Within HSE06@PBE, the (100) surface of zirconium germanate (ZrGeO4) (Cmmm, No. 65) (9.8 Å thick film) is found to have a calculated VBM–CBM gap of 2.4 eV.